Simulation summary

## SrAg3Mn4O12 (Im-3, no. 204)
r2SCAN+U results
d ln M/d ln V: 0.96
bulk modulus: 170 GPa

## Pt3Cu4 (R-3, no. 148)
r²SCAN results
color coordinate L*: 84
colour parameter a*: 0.00
color parameter b*: 7
C*ab: 7